Simulation summary

Task: estimate the RPBE result for half-Heusler ZrCoSb.
Answer: elastic constant C33 252 GPa, elastic constant C44 64.8 GPa and elastic constant C66 64.8 GPa